Calculated properties

[DFT-r2SCAN] CoNiIr4 (space group P4/mmm): lowest zone-centre optic mode frequency (negative when imaginary) = 72.75 cm^-1
[DFT-HSE06] monoclinic In3Se2S2 (space group C2/m), -4.5% equibiaxial strain in (001), other strain components zero: density of electronic states g(E) within roughly 0.2 eV on either side of the Fermi level = 0.162 states/eV per atom, E_strained − E_unstrained = 41.26 meV atom⁻¹, average of the two in-plane principal stresses (tension taken as positive) = -6.888 GPa
[DFT-PBEsol] tetragonal BaAlGaSn2 (space group I-4m2), in the unit cell of BaMgGaSn2: density of electronic states g(E) within roughly 0.2 eV on either side of the Fermi level = 0.382 states/eV per atom, free-carrier plasma energy averaged over all directions = 4.766 eV, unscreened plasma energy in the basal plane = 4.890 eV, Drude plasma frequency for light polarized along c = 4.510 eV, orientation-averaged ρλ product = 18.01 10⁻¹⁶ Ω m², bulk resistivity × MFP, basal plane = 17.53 10⁻¹⁶ Ω m²
[Stillinger-Weber (force field)] rhombohedral Cd4Zn3S5Te2 (space group R3m), +1% (0001) biaxial strain: V/N = 25.0 Å3/atom
[DFT-r2SCAN] hexagonal TaRhCo (space group P6_3/mmc): density of electronic states g(E) within roughly 0.2 eV on either side of the Fermi level = 0.906 states/eV per atom, modulus of rigidity (Hill average) = 99.18 GPa, aggregate Young's modulus Y (VRH) = 264.9 GPa, elastic tensor component C11 = 446.9 GPa, elastic tensor component C12 = 222.8 GPa, elastic tensor component C13 = 155.5 GPa
[PET-OMat-S (machine-learned potential)] MnFe2 (space group Cmcm), +2.4% biaxial strain in the (100) plane: V/N = 10.7 Å3/atom
[DFT-HSE06] tetragonal Mg2PtPd (space group I4/mmm): density of electronic states g(E) within roughly 0.2 eV on either side of the Fermi level = 0.207 states/eV per atom, average v_F = 11.23 10⁵ m/s
[PBEsol+DMFT] trigonal W3MoC2Si2 (space group P3m1): largest screened d-shell local moment in the paramagnetic phase = 0.131 Bohr magnetons, largest instantaneous d-shell magnetic moment = 1.746 Bohr magnetons, quasiparticle mass enhancement 1/Z = 1.034
[DFT-r2SCAN] trigonal In3Al3NP5 (space group P3m1), uniaxial [1-100] strain of +1.5%, laterally clamped: E_strained − E_unstrained = 2.142 meV atom⁻¹, uniaxial stress σ (positive in tension) = 2.155 GPa
[DFT-PBEsol] Ta2CoAl3 (space group R-3m), +0.5% uniaxial strain along [11-20]: lowest zone-centre optic mode frequency (negative when imaginary) = 103.9 cm^-1
[DFT-r2SCAN] cubic NaKTe (space group F-43m): crystal density = 2.671 g/cm³, nearest-neighbor distance averaged over all atoms = 3.371 Å, a = 7.785 Å, ⟨d_NN⟩ (K site, 4-fold coordination) = 3.371 Å
[optB88-vdW] monoclinic HfPtS3Se (space group Cm) (remark: doubtful: the gap is so narrow that the bands may be inverted): direction-averaged hole mass m_h (harmonic mean) = 0.487 m₀
[DFT-r2SCAN] monoclinic Nb8Ta3W (space group C2/m): V/N = 17.8 Å3/atom
[HISS+SOC] monoclinic K2NaInI4 (space group P2/m), ε_[010] = -0.75%, uniaxial: calculated lowest direct band-gap energy E_dir = 3.681 eV
[N12] In3Al2Ga2SbAs6 (space group Cm): alloy formation enthalpy from the Cm parent compounds In3Ga4SbAs6 and In3Al4SbAs6 = -1.046 meV atom⁻¹
[DFT-PBEsol] GaB4As3PSb (space group P1), -1.6% uniaxial strain along [100]: V/N = 15.3 Å3/atom